DFT results

PBEsol on HSE06 geometries predicts that a defect pair of an oxygen interstitial and hafnium-site zirconium in monoclinic HfO2 (charge +1, spin 1/2, about C1 symmetry, nucleus: O with 2 Hf at 2.06 to 2.13 Å, 1 Zr at 2.10 Å and 1 O at 2.20 Å, 2.2 Å from the atom with the most spin) (remark: this charge is never the stable one) has a ¹⁷O A_iso of -22.1 MHz, an axial component of the ¹⁷O hyperfine tensor, (A∥ − A_iso)/2 of -32.1 MHz, a ¹⁷O quadrupole coupling constant of -2.20 MHz and a Voronoi atomic spin population ρ of 0.202 electrons.